Formula  Symmetry  Method  Result
SrGa2Ge2  I4/mmm  r²SCAN+rVV10  heat of formation -0.3 eV atom⁻¹
monoclinic SrAu2(SO4)4  C2/c, no. 15  r²SCAN+rVV10  minimum optical vibrational frequency 26 cm^-1; highest zone-centre phonon wavenumber with the longitudinal-optical (LO) correction 1375 cm^-1; summed width of the hyperbolic frequency windows 325 cm^-1; lowest polar phonon frequency 127 cm^-1